[PBEsol+SOC] Sc₃CoIn₂ in P4/mmm, -2.4% (110) biaxial strain (remark: doubtful): N(E) within ~0.2 eV of EF = 0.515 states/eV per atom
[LDA+SOC] TiMoSi3C5 in P3m1, +1% biaxial strain in the (0001) plane: N(E) within ~0.2 eV of EF = 0.327 states/eV per atom
[GGA-PBEsol] NiZn₂Si in I4/mmm, in the unit cell of NiCu₂Si: N(E) within ~0.2 eV of EF = 0.351 states/eV per atom, average Fermi velocity = 6.750 10⁵ m/s, largest local magnetic moment (spin contribution) = 0.000 Bohr magnetons
[r2SCAN+SOC] AlZrZn₂ in P4/mmm: N(E) within ~0.2 eV of EF = 0.440 states/eV per atom, average Fermi velocity = 6.180 10⁵ m/s
[LDA] V₄Au₂CN in P3̄m1: N(E) within ~0.2 eV of EF = 0.579 states/eV per atom
[r²SCAN] SnGe₅ in Imm2, +1.5% (010) biaxial strain: N(E) within ~0.2 eV of EF = 0.018 states/eV per atom, strain-induced change in total energy = 5.062 meV atom⁻¹, average in-plane stress (tensile positive) = 2.122 GPa
[GGA-PBEsol] Nb4AsP3 in Pmm2, -4.5% biaxial strain in the (001) plane, other dimensions held: N(E) within ~0.2 eV of EF = 0.184 states/eV per atom, strain-induced change in total energy = 112.1 meV atom⁻¹, average in-plane stress (tensile positive) = -27.55 GPa
[GGA-PBEsol] SrGa₂Bi in P4/mmm: N(E) within ~0.2 eV of EF = 0.501 states/eV per atom, shear modulus (VRH average) = 22.41 GPa, E_Hill = 57.02 GPa, elastic stiffness constant C11 = 69.19 GPa, elastic stiffness constant C12 = 37.49 GPa, elastic stiffness constant C13 = 25.75 GPa